First-principles data

1. SrPb5Te6 (C2/m, no. 12): HSE06 shortest Sr–neighbor distance in the first coordination shell 3.309 Å, longest Sr bond length in the first coordination shell 3.317 Å
2. Sr2Zn2As3 (C2/m): r²SCAN shortest Sr–neighbor distance in the first coordination shell 3.090 Å, longest Sr bond length in the first coordination shell 3.429 Å
3. Sr3RuO6 (C2/m, no. 12): r²SCAN shortest Sr–neighbor distance in the first coordination shell 2.401 Å, longest Sr bond length in the first coordination shell 2.583 Å
4. SrPbCu4O6 (C2/m): r²SCAN shortest Sr–neighbor distance in the first coordination shell 2.634 Å, longest Sr bond length in the first coordination shell 2.650 Å
5. Ba3SrAu2O (C2/m, no. 12): r²SCAN shortest Sr–neighbor distance in the first coordination shell 2.492 Å, longest Sr bond length in the first coordination shell 2.492 Å